## interstitial indium near the interface between amorphous HfO2 and the underlying amorphous In3GaZn2O8, 0.5 Å into amorphous HfO2 from interface 1, bonded to 5 O at charge +3 and to 5 O + 1 Zn at charge +1
r²SCAN results
remark: one site in one model; one charge is only metastable; includes a wider rearrangement of the stack; the defect moves or rebonds away from this site; the same calculation in HSE06 missed its lab check
Fermi level above the amorphous In3GaZn2O8 VBM at which charge states +3 and +2 have equal formation energy: 2.24 eV

## In substituting for Al near the a-Al2O3/a-In3GaZn2O8 interface, 0.3 Å from interface 1 in a-Al2O3, coordinated by 4 O
HISS results
remark: one site in one model; a charge may be bound only by the small cell; the same calculation in HSE06 missed its lab check
Fermi level above the amorphous In3GaZn2O8 VBM at which charge states +1 and 0 have equal formation energy: 1.34 eV